With RPBE, we obtain for the (100) surface of ZrCuSiAs (space group P4/nmm) (5.5 Å film) a DOS within ~0.2 eV of EF of 0.599 states/eV per atom.